Te4I (R-3m) by rev-vdW-DF2 -> average volume per atom 33.6 Å³ per atom
BaSnIr2O6 (P63/m) by HSE06 -> average volume per atom 15.8 Å³ per atom
CaZnNI (Pbca) by r2SCAN+rVV10 -> average volume per atom 24.4 Å³ per atom
TlY4InTe8 (R-3m) by vdW-DF3-opt2 -> average volume per atom 33.4 Å³ per atom
Ba4Bi3HgO12 (R-3c) by r2SCAN+rVV10 -> average volume per atom 15.9 Å³ per atom
Zn4CoFe2GaSn4N12 (C2) by r2SCAN -> average volume per atom 12.7 Å³ per atom
Bi2SnS4 (R-3m) by r2SCAN -> average volume per atom 26.6 Å³ per atom
LaAg4Cd7 (I41/a) by PBEsol -> average volume per atom 20.6 Å³ per atom